Calculated properties

GGA-PBEsol gives Al2BaPdPt [Cmme, no. 67] (remark: doubtful: it relaxed to a cell whose proportions differ from the given one's by over 8%) a bulk modulus of 88 GPa.